crystal  symmetry  case  functional  WF [eV]
(130) Hf3AlC surface  Cmcm  -  DFT-r2SCAN  4.0
(131) Y5ZrN6 surface  C2/m  -  DFT-r2SCAN  1.9
(0001) Y5Ge3 surface  P6_3/mcm  -  DFT-r2SCAN  2.3
(101) Co6GaGe surface  P4/mmm  -  DFT-r2SCAN  4.7
cubic perovskite BaMoO3  Pm-3m  (210) surface  DFT-r2SCAN  2.4
(211) L21 Co2FeSi surface  -  -  DFT-r2SCAN  4.3
(10-10) Hf4GaC2 surface  P6_3/mmc  -  DFT-r2SCAN  3.6
(51-1) eta2-CuAl surface  C2/m  -  DFT-r2SCAN  4.7
Pm2YSi2  P4/mbm  (310) surface  DFT-r2SCAN  3.3
(116) PrNi2Ge2 surface  I4/mmm  spin-paired calculation  DFT-r2SCAN  3.8